Crystal & Space group & Method & Remark & Result \\
\hline
rhombohedral Mg3WO6 & R3, no. 146 & r2SCAN meta-GGA & - & density 5.58 g/cm³; energy above competing phases 20 meV/atom; cohesive energy 5.78 eV/atom \\
Nd4ON3 & Pm-3m & a learned potential, quasi-harmonic to first order, on a structure that the potential relaxed and DFT didn't & - & thermal expansion along c at 300 K by a learned potential 8.3 10⁻⁶/K \\
cubic MgCu4In & F-43m, no. 216 & r²SCAN, for the best-conducting or the mean polarisation & above a zero of ε1 at 1.69 eV that is too damped to count & energy of the lowest plasmon for the best-conducting or the mean polarisation 12.28 eV \\
monoclinic Al3PS3 & Pm, no. 6 & optB86b-vdW & - & volume 21.2 Å³ per atom \\
monoclinic PbSnOF2 & C2/m, no. 12 & HSE06 hybrid DFT & - & computed band gap 3.05 eV \\
trigonal BiAlWO6 & P312, no. 149 & HSE06 hybrid DFT & - & computed least direct gap 3.24 eV; density 7.78 g/cm³; energy above competing phases 35 meV/atom \\
hexagonal Y5GaAl2Si7 & P-6m2, no. 187 & r2SCAN meta-GGA & - & density 4.31 g/cm³; energy above competing phases 52 meV/atom; cohesive energy 4.84 eV/atom; states at Fermi level 0.46 per eV per atom \\
MoO3·H2O & C2 & a switching path (energies and Berry phases in r²SCAN+rVV10) & - & ideal switching field 2.9 MV/cm \\
trigonal MgThN2 & P3m1, no. 156 & r²SCAN+rVV10, averaged at 300 K & - & mean hole mass 0.74 mₑ \\
trigonal Cu2AgAu7AlO2 & P3m1, no. 156 & r²SCAN+rVV10, from the Fermi surface & - & mean plasma frequency 6.45 eV \\
monoclinic NaAgAs2Te4 & C2/m, no. 12 & r²SCAN+rVV10 & - & energy above competing phases 42 meV/atom \\
orthorhombic Au4SnSb3 & Imm2, no. 44 & r2SCAN meta-GGA & - & density 11.18 g/cm³; energy above competing phases 39 meV/atom; cohesive energy 3.10 eV/atom; states at Fermi level 0.37 per eV per atom \\